Simulation summary

* amorphous In-Ga-Zn oxide (In:Ga:Zn = 3:1:1), O atom (bonded to 3 In; 3.69 Å from the defect) at an O vacancy (charge 0; the missing O was bonded to 2 In and 2 Zn; nearest metals Zn at 1.5 Å, In at 1.9 Å, In at 2.3 Å, Zn at 2.3 Å and Zn at 3.5 Å): LAK on r2SCAN geometries (remark: such values missed their lab check; a learned potential made the glass; it may ionize in a larger cell) quadrupole coupling C_Q of ¹⁷O 4.68 MHz
* amorphous Ga-Zn oxide (Ga:Zn = 1:1), O atom (bonded to 2 Ga and 1 Zn at 1.85 to 2.01 Å), defect-free, quenched sample 7: HSE06 on r2SCAN geometries (remark: such values missed their lab check; a learned potential made the glass; the sign means little, as η is near 1) quadrupole coupling C_Q of ¹⁷O 4.79 MHz
* V in Im$\bar{3}$m, [111] tensile deformation with full transverse and shear relaxation: DFT (PBEsol) true tensile stress (at 1% tensile strain) 0.74 GPa, true tensile stress (at 2.5% tensile strain) 2.05 GPa, true tensile stress (at 5% tensile strain) 4.01 GPa, true tensile stress (at 6.2% tensile strain) 4.54 GPa, true tensile stress (at 7.5% tensile strain) 4.93 GPa, true tensile stress (at 10% tensile strain) 7.23 GPa
* initially bare Ge(100), with buckled dimers (p(2×2)), after adsorbing 6.3 N per nm², 1.28 nm² cell: HSE06//r2SCAN+rVV10 (remark: a rebuilt layer, which a real surface needn't reach; r2SCAN+rVV10 missed its lab check on level shifts) shift of the vacuum level from the unmodified surface (against the potential deep in the slab) 0.08 eV